Simulation summary

Calculations on CaGe₂Te₃ in No. 71 with PBEsol yield a density of 5.652 g/cm³, a mean distance to the nearest neighbour of 2.975 Å, a lattice constant a of 4.268 Å, a lattice constant b of 6.031 Å, a lattice constant c of 12.97 Å and a mean distance from the Ge site to its 6 nearest neighbours of 2.999 Å.
With r2SCAN, we obtain for ZnZrPbO5 in P-1 a density of 7.150 g/cm³, a mean distance to the nearest neighbour of 2.023 Å, a lattice constant a of 5.453 Å, a lattice constant b of 6.017 Å, a lattice constant c of 7.390 Å and a mean distance from the Zn site to its 6 nearest neighbours of 2.229 Å.
Calculations on TaSn₃C in No. 221 with r2SCAN yield a density of 9.269 g/cm³, a mean distance to the nearest neighbour of 2.499 Å, a lattice constant a of 4.616 Å and a mean distance from the Sn site to its 2 nearest neighbours of 2.308 Å.
With HSE06, we obtain for ZrCa₆Se₈ in No. 225 (biaxial ε_∥ = -2.25%, (001) plane) a density of 4.043 g/cm³, a mean distance to the nearest neighbour of 2.805 Å, a shortest distance from Ca to its first shell of neighbours of 2.883 Å, a longest distance from Ca to its first shell of neighbours of 2.981 Å and a strain normal to the (001) plane of 0.930 %.
With r2SCAN, we obtain for In₄Sb₃As in No. 156 a density of 5.569 g/cm³, a mean distance to the nearest neighbour of 2.764 Å, a lattice constant a of 4.548 Å, a lattice constant c of 14.97 Å and a mean distance from the Sb site to its 4 nearest neighbours of 2.818 Å.
Calculations on SrNa₂GeCl₆ in No. 146 with r2SCAN yield a density of 2.579 g/cm³, a mean distance to the nearest neighbour of 2.717 Å, a lattice constant a of 7.056 Å, a lattice constant c of 18.77 Å and a mean distance from the Na site to its 6 nearest neighbours of 2.810 Å.
With PBEsol, we obtain for Ba₂CsO₆I in No. 146 a density of 5.252 g/cm³ and a mean distance from Ba to its 6 nearest neighbours of 2.693 Å.
Calculations on MgNaAs in No. 216 with r2SCAN yield a density of 2.975 g/cm³, a mean distance to the nearest neighbour of 2.808 Å, a lattice constant a of 6.486 Å and a mean distance from the As site to its 8 nearest neighbours of 2.808 Å.
Calculations on gallium niobate in No. 30 with r2SCAN yield a density of 5.895 g/cm³, a mean distance to the nearest neighbour of 1.914 Å, a lattice constant a of 4.913 Å, a lattice constant b of 4.658 Å, a lattice constant c of 5.580 Å and a mean distance from the Ga site to its 6 nearest neighbours of 1.998 Å.
Calculations on MgZnGa in I4mm with r2SCAN yield a density of 4.987 g/cm³, a mean distance to the nearest neighbour of 2.786 Å, a lattice constant a of 3.393 Å, a lattice constant c of 9.220 Å and a mean distance from the Zn site to its 14 nearest neighbours of 3.028 Å.
With r2SCAN, we obtain for Cd₂Mg₄Te₃S₃ in No. 1 a density of 3.892 g/cm³, a mean distance to the nearest neighbour of 2.554 Å, a lattice constant a of 7.464 Å, a lattice constant b of 7.478 Å, a lattice constant c of 7.481 Å and a mean distance from the Cd site to its 4 nearest neighbours of 2.674 Å.
With PBEsol, we obtain for Pd₈NbHf₃ in No. 71 a density of 12.59 g/cm³, a mean distance to the nearest neighbour of 2.745 Å, a lattice constant a of 4.773 Å, a lattice constant b of 8.557 Å, a lattice constant c of 9.554 Å and a mean distance from the Hf site to its 12 nearest neighbours of 2.891 Å.
With r2SCAN, we obtain for AlRhPd₂ in No. 123 a density of 10.01 g/cm³, a mean distance to the nearest neighbour of 2.683 Å, a lattice constant a of 3.794 Å, a lattice constant c of 3.950 Å and a mean distance from the Pd site to its 12 nearest neighbours of 2.720 Å.
Calculations on BeZn4Se5 in I-4 with r2SCAN yield a density of 5.140 g/cm³, a mean distance to the nearest neighbour of 2.348 Å, a lattice constant a of 8.787 Å, a lattice constant c of 5.569 Å and a mean distance from the Zn site to its 4 nearest neighbours of 2.450 Å.
When CuTlSe2 (I-42d) is measured, the density is 7.11 g/cm³ (chalcopyrite, low-temperature form) and a = 5.844, c = 11.65 Å (chalcopyrite, 298 K, low-temperature form). With PBEsol, we obtain for CuTlSe2 in I-42d a density of 7.023 g/cm³, a mean distance to the nearest neighbour of 2.468 Å, a lattice constant a of 5.847 Å, a lattice constant c of 11.78 Å and a mean distance from Tl to its 4 nearest neighbours of 2.710 Å.
Calculations on Cd₄As₃P₅ in No. 3 with r2SCAN yield a density of 4.882 g/cm³, a mean distance to the nearest neighbour of 2.392 Å, a lattice constant a of 4.566 Å, a lattice constant b of 7.650 Å, a lattice constant c of 8.075 Å and a β of the conventional cell of 90.21 °.
With r2SCAN, we obtain for Hf₃NbC₄ in No. 47 a density of 11.57 g/cm³, a mean distance to the nearest neighbour of 2.287 Å, a lattice constant a of 3.251 Å, a lattice constant b of 4.588 Å, a lattice constant c of 6.509 Å and a mean distance from the Hf site to its 6 nearest neighbours of 2.304 Å.
Calculations on Si₄Ge₃C in No. 215 with r2SCAN yield a density of 3.943 g/cm³, a mean distance to the nearest neighbour of 2.152 Å, a lattice constant a of 5.243 Å, a mean distance from C to its 4 nearest neighbours of 2.025 Å and a mean distance from Ge to its 4 nearest neighbours of 2.363 Å.
With HSE06+D3, we obtain for Te2AsPCl2 in Pm a density of 4.415 g/cm³, a mean distance to the nearest neighbour of 2.468 Å, a mean distance from As to its 6 nearest neighbours of 2.746 Å and a mean distance from P to its 6 nearest neighbours of 2.871 Å.
Calculations on Ti2AgAl3 in Cmmm with r2SCAN yield a density of 4.914 g/cm³, a mean distance to the nearest neighbour of 2.772 Å, a lattice constant a of 3.786 Å, a lattice constant b of 12.36 Å, a lattice constant c of 4.111 Å and a mean distance from the Ag site to its 12 nearest neighbours of 2.845 Å.
In the lab, Si (Si-III (gamma), cubic, Ia-3) shows a density of 2.559 g/cm³ (metastable, after pressure release). Calculations on Si in Ia-3 (-2% biaxial strain in the (001) plane) with r2SCAN yield a density of 2.626 g/cm³, a mean distance to the nearest neighbour of 2.312 Å, a shortest distance from Si to its first shell of neighbours of 2.312 Å, a longest distance from Si to its first shell of neighbours of 2.377 Å and a strain normal to the (001) plane of 0.884 %.
Experiment gives AlMg3N3 (hexagonal) a density of 2.8 g/cm³. Calculations on AlMg₃N₃ in No. 123 with r2SCAN yield a density of 2.844 g/cm³, a mean distance to the nearest neighbour of 1.939 Å, a lattice constant a of 3.115 Å, a lattice constant c of 8.537 Å and a mean distance from the Al site to its 2 nearest neighbours of 1.748 Å.
With PBEsol, we obtain for TiNbRu6 in P4/mmm a density of 11.06 g/cm³, a mean distance to the nearest neighbour of 2.692 Å, a lattice constant a of 3.835 Å, a lattice constant c of 7.626 Å and a mean distance from the Nb site to its 12 nearest neighbours of 2.719 Å.
With r2SCAN, we obtain for CrZr₇ in No. 65 a density of 6.603 g/cm³, a mean distance to the nearest neighbour of 2.913 Å, a lattice constant a of 7.416 Å, a lattice constant b of 14.02 Å, a lattice constant c of 3.340 Å and a mean distance from the Zr site to its first shell of neighbours of 3.274 Å.